CaZn3Ge2 (C2/m), (100) surface, 21.5 Å film by PBEsol => specific surface energy 0.91 J m⁻²
Pd8SnAs2 (P-1), (100) surface, 4.5 Å film by r2SCAN => mean distance to the closest neighbouring atom 2.464 Å, slab thickness between the outermost nuclei 3.365 Å, separation of the closest pair of atoms 2.404 Å
LiYbPb intermetallic (#187), (11-20) face, 4.8 Å thick layer by HSE06 (remark: doubtful: it includes the strain energy of another functional's geometry) => specific surface energy 0.73 J m⁻²
AgCuIn4 (Fmmm), Li substituting for Cu, 1 in 4 by vdW-DF => electronic density of states near the Fermi level (within about 0.4 eV) 0.371 states/eV per atom
europium ruthenium hydride Eu2RuH6 (#225), (110) face, 10.4 Å thick layer by HSE06 => net magnetization 1.56 Bohr magnetons per atom
francium sodium hydride FrNaH2 (#129), (100) face, 18.0 Å thick layer by MS-PBEl => CBM depth below vacuum 0.72 eV
yttrium germanide YGe (#15), neutral carbon interstitial, supercell size: 32 atoms by r²SCAN+SOC => electronic density of states near the Fermi level (within about 0.4 eV) 0.515 states/eV per atom
GaAlAsSb (Pmm2), (010) surface, 18.8 Å film by r2SCAN => specific surface energy 0.65 J m⁻²